formula & case & functional & center–ligand internuclear distance R(La–Cl) [Å] & distance between La and O [Å] & angle subtended at La by two Cl atoms [deg] & smallest chlorine–lanthanum–oxygen angle [deg] & widest Cl–La–O angle [deg] \\
\hline
gaseous LaCl2(OSiMe3) & name: dichloro(trimethylsiloxo)lanthanum & ωB97X-D3(BJ) & 2.619 & 2.145 & 121 & 114 & 115 \\